DFT results

Ru [P63/mmc], solute Co on the (0001) surface, unreconstructed, with the B step (close-packed, with a triangular microfacet), on the vicinal (01-19) surface with terraces 10.5 Å wide on average, between A and B steps in turn, one Co per 8.1 Å of step, with Co in place of a top-layer Ru atom at the step's foot by PBEsol → magnetic moment on the Co atom 0.6 Bohr magnetons